compound	system	method	remark	result
near-interface Si vacancy, HfO2/SiO2 on (001) Si	interface 1, SiO2 against the upper (001) face of Si, 1.7 Å into the Si, site bonded to 4 Si, Fermi level set to the Si valence-band maximum, relative to Si	HSE06	one site in one model; a nearby site is lower; a lower state of another sort isn't counted; the defect moves or rebonds away from this site; includes a wider rearrangement of the stack; not checked against measurements	formation energy for a defect charge of +1 3.14 eV
N-on-O substitutional defect near the amorphous Al2O3/amorphous InGaZnO4 heterointerface	0.6 Å into the amorphous InGaZnO4 from interface 2, at a site bonded to 1 Al + 1 Ga + 1 In, Fermi level at the VBM of amorphous InGaZnO4, against N2 molecules and O2 molecules	HSE06	one site in one model; includes a wider rearrangement of the stack; not converged with the cell's size; an unsure charge correction; not checked against measurements	formation energy for a defect charge of +3 0.25 eV; formation energy for a defect charge of +2 1.88 eV
F-for-O substitution in amorphous In-Zn oxide with 2 In to every 1 Zn	O site, d(In–O) = 2.05, 2.11, 2.13 Å in the defect-free cell, E_F = E_CBM, chemical potentials from ½F2 and ½O2	HSE06	a learned potential made the glass; not checked against measurements; one site in one model; includes a lasting rearrangement of the glass	energy of formation for charge state +1 -1.34 eV
interstitial O near the interface of SiO2 on 4H-SiC(11-20)	1.0 Å into the amorphous SiO2 from interface 2, bonded to 2 Si at charge +2, bonded to 2 Si at charge -2, Fermi level at the VBM of 4H-SiC, against O2 molecules	r2SCAN	one site in one model; includes a wider rearrangement of the stack; the defect moves or rebonds away from this site; its depth differs with its charge; not checked against measurements	formation energy for a defect charge of +2 -4.23 eV; formation energy for a defect charge of +1 -2.84 eV